DFT results

| compound | symmetry | system | theory | result |
|---|---|---|---|---|
| Ti2WTa2C5 | R3m | neutral carbon vacancy (next to 3 Ta and 3 W), 40-atom cell | DFT-HSE06 | density of states within about 0.4 eV of the Fermi level 0.268 states/eV per atom |
| ScAu2Si | Cmcm | - | DFT-r2SCAN | lattice constant a 4.011 Å; lattice constant b 10.02 Å; lattice constant c 6.974 Å; density 11.07 g/cm³; mean distance to the nearest neighbour 2.611 Å; shortest distance between two atoms 2.531 Å |